Computed values

Q: What does r2SCAN give for the indium tin sulfide In4SnS8 (R3m) (remark: signs depend on the cell's orientation)?
A: The linear electro-optic coefficient r33 is 4.59 pm/V, the linear electro-optic coefficient r22 is 1.90 pm/V, the linear electro-optic coefficient r13 is -1.84 pm/V and the linear electro-optic coefficient r51 is -1.38 pm/V.

Task: estimate the r2SCAN and r2SCAN+rVV10 result for Ag2SiTe3 (Cc) (remark: signs depend on the cell's orientation).
Answer: linear electro-optic coefficient r11 -9.29 pm/V, linear electro-optic coefficient r42 -8.48 pm/V, linear electro-optic coefficient r62 8.43 pm/V, linear electro-optic coefficient r23 -8.41 pm/V, linear electro-optic coefficient r21 8.28 pm/V and linear electro-optic coefficient r13 -6.13 pm/V

Q: What does r2SCAN give for the hafnium zirconium oxide HfZrO4 (I41md) (remark: signs depend on the cell's orientation)?
A: The linear electro-optic coefficient r51 is -0.07 pm/V, the linear electro-optic coefficient r33 is -0.02 pm/V and the linear electro-optic coefficient r13 is 0.00 pm/V.

Q: What does r2SCAN give for the lutetium yttrium oxide LuY3O6 (C2) (remark: signs depend on the cell's orientation)?
A: The linear electro-optic coefficient r12 is 0.18 pm/V, the linear electro-optic coefficient r61 is 0.13 pm/V, the linear electro-optic coefficient r22 is 0.13 pm/V, the linear electro-optic coefficient r43 is -0.10 pm/V, the linear electro-optic coefficient r63 is 0.04 pm/V and the linear electro-optic coefficient r41 is -0.04 pm/V.